Q: What does r2SCAN+rVV10 give for the band of the Hf-O stretch of OH bonded to three Hf (one mode per cell) at the reacting site after the step O-H* + HfCl4 → O-HfCl3* + HCl on hydroxylated m-HfO2(001) with 7.6 bridging OH/nm² (1.1 nm² cell) (remark: such values missed their lab check in r2SCAN+rVV10; the product may have lower forms; less sure, as it couples to atoms that were held)?
A: The wave number (harmonic) is 487 cm⁻¹.

Q: What does rev-vdW-DF2 give for the band of the antisymmetric deformation of CH3 bonded to O (4 modes per cell) at the reacting site after the step O-Hf(OMe)3* + H2S → O-Hf(OMe)2(SH)* + MeOH (earlier: Hf(OMe)4 monomer binds at O-H and loses OMe as MeOH) on α-cristobalite SiO2(101) with 4.9 single silanols per nm² (1.6 nm² cell) (remark: such values missed their lab check in r2SCAN+rVV10; the product may have lower forms)?
A: The mean harmonic wavenumber weighted by IR intensity is 1440 cm⁻¹.

Task: estimate the RPBE at r2SCAN's lattice result for a substitutional Mg impurity at the Si site neighboring an interstitial O atom in 4H-SiC in No. 186 (4H polytype, charge -1, Cs symmetry, local vibrational mode: the highest of 2, mainly a stretch of C-O).
Answer: wave number within the harmonic approximation 1255 cm⁻¹

Task: estimate the HSE06 at r2SCAN's lattice result for a substitutional O impurity at the P site neighboring an interstitial H atom in Ga1 P1 (charge +2, Cs symmetry, local vibrational mode: the 3rd highest of 4, a bend or wag of H across its bond to O).
Answer: harmonic frequency calculated in the 64-atom host supercell with one k-point 604 cm⁻¹

Task: estimate the rev-vdW-DF2 result for the band of the C-H stretch of CH3 bonded to Si (the lower in wavenumber of 2 such; one mode per cell) at the reacting site after the step SiMe3(NMe2) → SiMe3* + NMe2* on bare β-Si3N4(0001) (1.5 nm² cell) (remark: such values missed their lab check in r2SCAN+rVV10; the product may have lower forms).
Answer: wave number (harmonic) 2910 cm⁻¹

Q: What does PBEsol give for the band of the Si-C stretch of CH3 bonded to Si (mixed with the rock of CH3 bonded to Si; the higher in wavenumber of 2 such; one mode per cell) at the reacting site after the step SiMe3* → SiMe2* + Me* (earlier: SiMe3(NMe2) dissociates at its bond to NMe2) on bare Ru(0001) (1.0 nm² cell) (remark: such values missed their lab check in r2SCAN+rVV10; the product may have lower forms)?
A: The wave number (harmonic) is 637 cm⁻¹.

Q: What does r²SCAN give for a substitutional Si impurity at the Zn site neighboring a substitutional Sn impurity at the Zn site in O1 Zn1 (charge +2, Cs symmetry, local vibrational mode: the highest of 6, mainly a stretch of O-Si) (remark: its lab check passed, but had no case like this)?
A: The wave number within the harmonic approximation is 903 cm⁻¹, the wavenumber ν̃ in the harmonic approximation (Si-30 replacing Si-28 on the defect's Si site) is 892 cm⁻¹ and the ¹⁸O-labelled mode wavenumber in the harmonic approximation (label replacing one ¹⁶O at 1.62 Å from the Si of the defect) is 873 cm⁻¹.

Q: What does rev-vdW-DF2 give for the band of the antisymmetric deformation of CH3 bonded to O (2 modes per cell) at the reacting site before the step OMe* → O* + CH3* (earlier: OMe is adsorbed alone) on bare molybdenum (110) substrate (1.1 nm² cell) (remark: such values missed their lab check in r2SCAN+rVV10)?
A: The mean harmonic wavenumber weighted by IR intensity is 1423 cm⁻¹.

Task: estimate the rev-vdW-DF2 result for the band of the up-and-down vibration of H bonded to three Rh (mixed with the in-plane vibration of H bonded to three Rh; 3 modes per cell) at the reacting site before the step SiH3* → SiH2* + H* (earlier: SiH4 dissociates at its bond to H) on bare Rh(111) (1.0 nm² cell) (remark: such values missed their lab check in r2SCAN+rVV10; two H had left the Si atom beforehand, which the equation doesn't show).
Answer: mean harmonic wavenumber weighted by IR intensity 1203 cm⁻¹

Task: estimate the HSE06 at r2SCAN's lattice result for a substitutional Be impurity at the Ga site neighboring a substitutional Si impurity at the In site in CuAu-type In0.5Ga0.5As (In and Ga in alternate (001) planes (the real alloy is mostly random), charge 0, C1 symmetry, local vibrational mode: the 3rd highest of 6, shared by the defect's Be and Si).
Answer: harmonic frequency calculated in the 64-atom host supercell with one k-point 375 cm⁻¹

Task: estimate the PBEsol result for the band of the Ge-H stretch of GeH bonded to Ge and two Si (one mode per cell) at the reacting site after the step Si-H* + Hf(NEtMe)4 → Si-Hf(NEtMe)3* + HNEtMe on hydrogen-terminated Si0.5Ge0.5(100) (2×1 reconstruction, one hydrogen atom at each end of every dimer) (1.2 nm² cell) (remark: one random arrangement of the alloy; the product may have lower forms).
Answer: wave number (harmonic) 1979 cm⁻¹

Task: estimate the PBEsol at r2SCAN's lattice result for a substitutional Al impurity at the La site neighboring a substitutional N impurity at the O site in A-La2O3 (charge +2, at a 4-fold site of O, C1 symmetry, local vibrational mode: the 3rd highest of 5, mainly a stretch of O-Al) (remark: its lab check passed, but had no case like this).
Answer: wave number within the harmonic approximation 663 cm⁻¹

Task: estimate the r2SCAN+rVV10 result for the band of the C-C stretch of CH3 bonded to C (mixed with the N-C stretch of CH2 bonded to C and N; the 3rd highest in wavenumber of 3 such; 2 modes per cell) at the reacting site after the step Hf(NEtMe)4 → Hf(NEtMe)3* + NEtMe* on clean Si(100)-p(2×2) with buckled dimers (1.2 nm² cell) (remark: the product may have lower forms).
Answer: mean harmonic wavenumber weighted by IR intensity 902 cm⁻¹ and harmonic wavenumber after deuteration (H → D) 747 cm⁻¹

Task: estimate the PBEsol result for the band of the Mo-O stretch of O bonded to Al and Mo (one mode per cell) at the reacting site after the step O-MoF5* + H2O → O-MoF4(OH)* + HF (earlier: MoF6 binds at O-H and loses F as HF) on hydroxylated (0001) surface of α-Al2O3 at a bridging OH coverage of 15.3 nm⁻² (1.4 nm² cell) (remark: such values missed their lab check in r2SCAN+rVV10; the product may have lower forms).
Answer: wave number (harmonic) 871 cm⁻¹

Q: What does r²SCAN give for a substitutional Si impurity at the Zr site neighboring a substitutional Y impurity at the Zr site in m-ZrO2 (charge -1, C1 symmetry, local vibrational mode: the 2nd highest of 3) (remark: its lab check passed, but had no case like this)?
A: The wave number within the harmonic approximation is 906 cm⁻¹, the wavenumber ν̃ in the harmonic approximation (Si-30 replacing Si-28 on the defect's Si site) is 898 cm⁻¹ and the ¹⁸O-labelled mode wavenumber in the harmonic approximation (label replacing one ¹⁶O at 1.64 Å from the Si of the defect) is 880 cm⁻¹.

Q: What does HSE06 at r2SCAN's lattice give for a substitutional Mg impurity at the Hf site neighboring a substitutional N impurity at the O site in ordered Hf0.5Zr0.5O2 in No. 7 (polar orthorhombic phase, Hf and Zr in alternate (001) planes, charge +3, at a 3-fold site of O, C1 symmetry, local vibrational mode: the highest of 3) (remark: its lab check passed, but had no case like this)?
A: The wave number within the harmonic approximation is 1426 cm⁻¹.

Task: estimate the r²SCAN result for a Ga-on-As antisite defect neighboring a substitutional N impurity at the As site in As1 Ga1 (charge -1, Cs symmetry, local vibrational mode: the 2nd highest of 3) (remark: a nearby empty level may soften the modes too much; the cell may be too small).
Answer: wave number within the harmonic approximation 448 cm⁻¹, harmonic frequency calculated in the 64-atom host supercell with one k-point 447 cm⁻¹ and ν̃_harm (¹⁴N → ¹⁵N at the defect's N) 434 cm⁻¹

Q: What does r²SCAN give for a substitutional O impurity at the Se site neighboring an interstitial H atom in 2H-WSe2 (2H polytype, at the measured lattice, charge +1, C3v symmetry, local vibrational mode: the 2nd highest of 4, a bend or wag of H across its bond to O, 2-fold degenerate)?
A: The wave number within the harmonic approximation is 798 cm⁻¹, the wavenumber ν̃ in the harmonic approximation for ²H on the defect's H site is 607 cm⁻¹ and the ¹⁸O-labelled mode wavenumber in the harmonic approximation (label replacing the ¹⁶O of the defect) is 793 cm⁻¹.

Task: estimate the HSE06 at r2SCAN's lattice result for a substitutional Al impurity at the Ga site neighboring a N self-interstitial in Ga1 N1 (charge +1, Cs symmetry, local vibrational mode: the 2nd highest of 6, mainly a stretch of N-Al) (remark: may lie within the host's longitudinal optical band).
Answer: wave number within the harmonic approximation 771 cm⁻¹

Q: What does PBEsol give for the band of the wag of SiH2 bonded to N and O (one mode per cell) at the reacting site before the step O-H* + O-SiH2(NHtBu)* → (O)2SiH2* + tBuNH2 (earlier: SiH2(NHtBu)2 binds at O-H and loses NHtBu as tBuNH2) on amorphous InGaZnO4 with 6.9 OH per nm² (1.2 nm² cell) (remark: such values missed their lab check in r2SCAN+rVV10; one small patch, and a learned potential made the glass)?
A: The wave number (harmonic) is 871 cm⁻¹.

Q: What does PBEsol at r2SCAN's lattice give for a substitutional C impurity at the O site neighboring a substitutional Si impurity at the Ga site in β-Ga2O3 in No. 12 (charge 0, at a 3-fold site of O and a 4-fold site of Ga, C1 symmetry, local vibrational mode: the 2nd highest of 4) (remark: its lab check passed, but had no case like this; may lie within the host's longitudinal optical band)?
A: The wave number within the harmonic approximation is 822 cm⁻¹.

Q: What does HSE06 at r2SCAN's lattice give for an O self-interstitial in bixbyite In2O3 in No. 206 (charge -2, C3 symmetry, local vibrational mode: the highest of 3, 2-fold degenerate) (remark: its lab check passed, but had no case like this)?
A: The harmonic frequency calculated in the 80-atom host supercell with one k-point is 707 cm⁻¹.

Q: What does rev-vdW-DF2 give for the band of the rock of CH3 bonded to N (mixed with the antisymmetric N-C stretch of CH3 bonded to N; the 4th highest in wavenumber of 4 such; one mode per cell) at the reacting site after the step SiMe3(NMe2) → SiMe3* + NMe2* on bare Au(111) (1.2 nm² cell) (remark: such values missed their lab check in r2SCAN+rVV10; the real surface's full reconstruction is left out; the product may have lower forms)?
A: The wave number (harmonic) is 999 cm⁻¹.

Task: estimate the PBEsol result for the band of the up-and-down vibration of H bonded to three Ir (one mode per cell) at the reacting site before the step F* + H* → HF (earlier: HF dissociates at a bond to H) on bare iridium (111) substrate (1.0 nm² cell) (remark: such values missed their lab check in r2SCAN+rVV10).
Answer: wave number (harmonic) 1162 cm⁻¹